Calculated properties

orthorhombic Hf0.5Zr0.5O2(100) on amorphous SiO2, added F atom (bonded to 1 Zr at 2.15 Å and 1 Hf at 2.16 Å with an angle of 108°; 0.8 Å into the orthorhombic Hf0.5Zr0.5O2 from the interface) at an O vacancy with added 2 F (charge 0; 0.7 Å into the orthorhombic Hf0.5Zr0.5O2 from the interface) in a stack by HSE06 (remark: one small model of the interface; the alloy is an ordered stand-in) => IAO atomic charge of fluorine in the electronic ground state -0.50 e